Simulation summary

NaTh (Cmmm, #65) was studied in r2SCAN (remark: doubtful: the cell and its end members may not have kept one structure), where its mixing energy relative to Th and Na in the Fm-3m structure equals 339.6 meV/atom.